Calculated properties

When IrSbP [No. 14] is calculated with DFT-LDA (remark: doubtful: it includes the strain energy of another functional's geometry), the formation energy is -0.57 eV/atom. When SrZnSn2 [P21/m] is calculated with WC, the elastic Debye temperature is 219.4 K. When Cd4Hg6Se4Te5S [Pm] is calculated with DFT (PBEsol), the mean distance from Te to its 4 nearest neighbours is 2.795 Å and the mean distance from S to its 4 nearest neighbours is 2.580 Å. We ran HSE06 hybrid DFT on a (1 0 0)-oriented CdHg2STe2 surface [No. 44] (8.9 Å film) and found that its ionization potential is 5.58 eV. When ordered CdS0.6Te0.4 [No. 44] is calculated with DFT-LDA (remark: doubtful: it includes the strain energy of another functional's geometry), the formation energy is -0.51 eV/atom. We ran optPBE-vdW on a (0 1 0)-oriented RbInP surface [No. 12] (4.2 Å film) (remark: doubtful: it includes the strain energy of another functional's geometry) and found that its surface energy is 0.50 J/m2. When CoPd2 [No. 71] is calculated with r2SCAN meta-GGA, the lowest optical phonon at the zone centre (negative if imaginary) is 124.3 cm⁻¹. When ZnIn2SnSb4 [No. 121] is calculated with DFT (PBEsol), the formation energy is -0.04 eV/atom. When the (110) surface of Ti5Mn4Cu [P4/mmm] (4.2 Å film) is calculated with DFT (PBEsol), the density of states within about 0.2 eV of the Fermi level is 1.205 states/eV per atom, the spin polarisation near the Fermi level is -26.90 % and the largest spin moment on one atom is 1.960 μB. When ordered Ni2AlSi2.5Ge0.5 [No. 1] is calculated with DFT (PBEsol), the density of states within about 0.4 eV of the Fermi level is 0.214 states/eV per atom and the energy of mixing from Ni2AlGe3 and Ni2AlSi3 in the C2221 structure is 4.158 meV/atom. When a neutral N monovacancy (site 7 of 7) in Sc4In2AlN7 [No. 8] (42-atom cell) is calculated with r2SCAN meta-GGA, the mean outward shift of the defect site's first shell of neighbours is 0.055 Å and the largest shift of a host atom is 0.249 Å. When a neutral W monovacancy (next to 9 Nb and 5 W) in Nb4W3 [No. 1] (35-atom cell) is calculated with HSE06 hybrid DFT, the density of states within about 0.4 eV of the Fermi level is 0.688 states/eV per atom. When SrTiNiAs2 [No. 119] is calculated with r2SCAN meta-GGA, the volume is 20.3 Å³/atom. When a (1 0 0)-oriented UCuBi2 surface [No. 129] (4.5 Å film) is calculated with DFT-LDA (remark: not the ground state), the density of states within about 0.2 eV of the Fermi level is 2.936 states/eV per atom, the spin polarisation near the Fermi level is 68.15 % and the largest spin moment on one atom is 1.823 μB. When Nb3N [Pnma] is calculated with r2SCAN meta-GGA, the density of states within about 0.4 eV of the Fermi level is 0.473 states/eV per atom. We ran MS0 on a 2D slab of MnGeCl4 [No. 12] (1 layer) and found that its theoretical band gap is 3.39 eV. When Sr2Sn3O8 [No. 12] is calculated with HSE06 hybrid DFT, the shortest distance between two atoms is 2.044 Å. When the (100) surface of Ba3Sr3Mg2 [Immm] (8.9 Å film) is calculated with SG4, the density of states within about 0.2 eV of the Fermi level is 1.323 states/eV per atom. When TiTa5Ni2 [No. 115] is calculated with DFT (PBEsol), the formation energy is -0.13 eV/atom. We ran HSE06 hybrid DFT on Pb substituting for Zr in ZrS [P4/nmm] (1 in 16) and found that its density of states within about 0.4 eV of the Fermi level is 0.442 states/eV per atom. We ran rVV10 on a 2D slab of TeSe2 [No. 5] (1 layer) and found that its electron affinity is 4.02 eV. When Ca2AlBiO6 [P21/c] is calculated with r2SCAN meta-GGA, the volume is 11.7 Å³/atom. When substitutional As on the Te site (site 2 of 2) in ordered Cs0.5K0.5NaTe [No. 99] (1 in 8) is calculated with PBEsol+SOC, the net spin moment of the cell is 0.980 μB, the largest spin moment on one atom is 0.295 μB and the largest orbital moment on one atom, in size is 0.147 μB. We ran mBEEF on a (1 1 0)-oriented MgZrPd2 surface [No. 225] (4.6 Å film) and found that its surface energy is 1.33 J/m2.